Calculated properties

trimethylsilylated α-cristobalite SiO<sub>2</sub>(101) with 2.4 OSiMe3 and 2.4 OH per nm², etch step (*O)Si(CH3)3 + HF(g) → *OH + SiF(CH3)3(g) (HF breaking the last Si-O back bond), simulation cell with a 1.63 nm² cross-section parallel to the surface / r2SCAN+rVV10 / silicon-fluorine distance in the transition-state geometry, for the bond that forms 2.01 Å / oxygen-hydrogen distance in the transition-state geometry, for the bond that forms 0.99 Å / fluorine-hydrogen distance in the transition-state geometry, for the bond that breaks 1.64 Å / silicon-oxygen distance in the transition-state geometry, for the bond that breaks 1.92 Å / lower bound on ν‡, the imaginary frequency at the saddle point 199 cm⁻¹
Si(110):H (1 H per top Si), etch step (*Si)(*SiH)2SiF + HF(g) + H2O(g) → (*SiH)2SiF2 + *SiH + H2O(g) (HF breaking the Si-Si back bond, with H2O as the proton's relay), computational cell spanning 1.25 nm² in the surface plane / r2SCAN+rVV10 (remark: the saddle covers only part of the step) / Si-F distance at the transition state (a bond that the reaction forms) 1.67 Å / O-H distance at the transition state (a bond that the reaction forms) 1.02 Å / Si-H distance at the transition state (a bond that the reaction forms) 2.72 Å / fluorine–hydrogen separation in the transition state for the bond that breaks 1.43 Å / oxygen–hydrogen separation in the transition state for the bond that breaks 0.99 Å / scissile Si–Si bond length in the transition-state geometry 3.78 Å